1. amorphous Al2O3 between TaN(001) electrodes, model's 16 O atoms bonded to four Al in the amorphous Al2O3 in a stack: PBEsol on r2SCAN geometries (remark: atoms' shifts narrowly missed their lab check; one small model of the interface; the stack has a lower, rebuilt form; the shift's zero is unsure by a few tenths of an eV) mean initial-state O 1s binding-energy shift (relative to the mean line 3 to 5.5 Å from the metal in the amorphous Al2O3) 0.29 eV, lowest initial-state O 1s binding-energy shift (relative to the mean line 3 to 5.5 Å from the metal in the amorphous Al2O3) -0.64 eV, highest initial-state O 1s binding-energy shift (relative to the mean line 3 to 5.5 Å from the metal in the amorphous Al2O3) 0.85 eV
2. amorphous InGaZnO_x (In/Ga/Zn molar ratio 1/1/2), 11 O atoms (those within 4 Å of the defect) at an O vacancy (charge 0; the missing O was bonded to 1 Ga and 3 Zn; nearest metals Ga at 1.4 Å, Zn at 1.7 Å, Zn at 1.7 Å, Zn at 2.3 Å and Zn at 3.3 Å): r²SCAN (remark: not checked against measurements; a learned potential made the glass) mean initial-state O 1s binding-energy shift (relative to the same atoms without the defect) 0.03 eV
3. amorphous InGaZnO_x (In/Ga/Zn molar ratio 5/1/6), 9 O atoms (those within 4 Å of the defect) at an O vacancy (charge +2; the missing O was bonded to 3 In and 1 Ga; nearest metals In at 2.4 Å, In at 2.5 Å, Ga at 2.6 Å, In at 2.8 Å and Zn at 3.4 Å): r²SCAN (remark: not checked against measurements; a learned potential made the glass; without the cell's charged background, about 0.2 eV higher per unit of positive charge) mean initial-state O 1s binding-energy shift (relative to the same atoms without the defect) 0.31 eV
4. a-InZnO (In:Zn = 2:1), 11 non-hydroxyl O atoms (those within 4 Å of the defect) at interstitial H (charge +1; as a hydroxyl; nearest metals Zn at 2.4 Å, In at 2.8 Å, In at 2.8 Å, In at 2.9 Å and In at 3.2 Å): r²SCAN (remark: not checked against measurements; a learned potential made the glass; without the cell's charged background, about 0.2 eV higher per unit of positive charge) mean initial-state O 1s binding-energy shift (relative to the same atoms without the defect) 0.08 eV
5. amorphous In-Zn oxide (In:Zn = 1:2), 12 O atoms (those within 4 Å of the defect) at an O vacancy (charge 0; the missing O was bonded to 2 In and 1 Zn; nearest metals In at 1.6 Å, Zn at 1.6 Å, In at 2.1 Å, Zn at 2.9 Å and Zn at 3.2 Å): r²SCAN (remark: not checked against measurements; a learned potential made the glass) mean initial-state O 1s binding-energy shift (relative to the same atoms without the defect) 0.02 eV
6. amorphous InGaZnO_x (In/Ga/Zn molar ratio 1/4/1), 11 non-hydroxyl O atoms (those within 4 Å of the defect) at interstitial H (charge -1; as a hydroxyl; nearest metals Ga at 2.4 Å, Ga at 2.6 Å, Zn at 2.7 Å, Ga at 2.8 Å and In at 3.0 Å): r²SCAN (remark: not checked against measurements; a learned potential made the glass; it may ionize in a larger cell; metals trap two of the electrons, and in HSE06 such forms are almost never as stable as charge +1; without the cell's charged background, about 0.2 eV higher per unit of positive charge) mean initial-state O 1s binding-energy shift (relative to the same atoms without the defect) -0.08 eV
7. amorphous InGaZnO_x (In/Ga/Zn molar ratio 2/1/3), 15 O atoms (those within 4 Å of the defect) at an O vacancy holding one H (charge -1; as H on metal; the missing O was bonded to 2 In, 1 Ga and 1 Zn; nearest metals In at 1.8 Å, In at 2.2 Å, Ga at 2.4 Å, Zn at 2.8 Å and Zn at 3.4 Å): r²SCAN (remark: not checked against measurements; a learned potential made the glass; it may ionize in a larger cell; metals trap two of the electrons, and in HSE06 such forms are almost never as stable as charge +1; includes a lasting rearrangement of the glass; without the cell's charged background, about 0.2 eV higher per unit of positive charge) mean initial-state O 1s binding-energy shift (relative to the same atoms without the defect) -0.03 eV
8. amorphous InGaZnO_x (In/Ga/Zn molar ratio 4/1/1), 11 non-hydroxyl O atoms (those within 4 Å of the defect) at interstitial H (charge +1; as a hydroxyl; nearest metals In at 2.5 Å, In at 2.5 Å, In at 2.8 Å, In at 3.0 Å and In at 3.3 Å): r²SCAN (remark: not checked against measurements; a learned potential made the glass; without the cell's charged background, about 0.2 eV higher per unit of positive charge) mean initial-state O 1s binding-energy shift (relative to the same atoms without the defect) 0.10 eV
9. amorphous In-Ga-Zn oxide (In:Ga:Zn = 3:2:1), 102 O atoms, defect-free, quenched sample 3: r²SCAN (remark: not checked against measurements; a learned potential made the glass) mean initial-state O 1s binding-energy shift (of the 20 bonded to 2 In and 1 Ga, relative to the mean of all) -0.13 eV, mean initial-state O 1s binding-energy shift (of the 10 bonded to 2 In and 2 Ga, relative to the mean of all) 0.41 eV, mean initial-state O 1s binding-energy shift (of the 12 bonded to 2 In, 1 Ga and 1 Zn, relative to the mean of all) -0.05 eV, mean initial-state O 1s binding-energy shift (of the 3 bonded to 2 In and 1 Zn, relative to the mean of all) -0.20 eV, mean initial-state O 1s binding-energy shift (of the 5 bonded to 3 In, relative to the mean of all) -0.31 eV, mean initial-state O 1s binding-energy shift (of the 9 bonded to 3 In and 1 Ga, relative to the mean of all) 0.03 eV
10. amorphous Ga-Zn oxide (Ga:Zn = 1:5), 11 O atoms (those within 4 Å of the defect) at interstitial H (charge -1; as H on metal; nearest metals Zn at 1.6 Å, Ga at 1.7 Å, Ga at 3.1 Å, Zn at 3.2 Å and Zn at 3.4 Å): r²SCAN (remark: not checked against measurements; a learned potential made the glass; usually not the lowest form at this charge; without the cell's charged background, about 0.2 eV higher per unit of positive charge) mean initial-state O 1s binding-energy shift (relative to the same atoms without the defect) -0.20 eV
11. amorphous In-Ga oxide (In:Ga = 1:5), 14 O atoms (those within 4 Å of the defect) at an O vacancy holding one H (charge -1; as H on metal; the missing O was bonded to 1 In and 2 Ga; nearest metals Ga at 1.6 Å, Ga at 2.0 Å, In at 2.2 Å, Ga at 3.3 Å and Ga at 3.3 Å): r²SCAN (remark: not checked against measurements; a learned potential made the glass; metals trap two of the electrons, and in HSE06 such forms are almost never as stable as charge +1; without the cell's charged background, about 0.2 eV higher per unit of positive charge) mean initial-state O 1s binding-energy shift (relative to the same atoms without the defect) -0.13 eV
12. amorphous Ga-Zn oxide (Ga:Zn = 5:1), 10 O atoms (those within 4 Å of the defect) at an O vacancy (charge +2; the missing O was bonded to 2 Ga and 1 Zn; nearest metals Zn at 2.1 Å, Ga at 2.4 Å, Ga at 2.6 Å, Ga at 2.9 Å and Ga at 3.2 Å): r²SCAN (remark: not checked against measurements; a learned potential made the glass; without the cell's charged background, about 0.2 eV higher per unit of positive charge) mean initial-state O 1s binding-energy shift (relative to the same atoms without the defect) 0.28 eV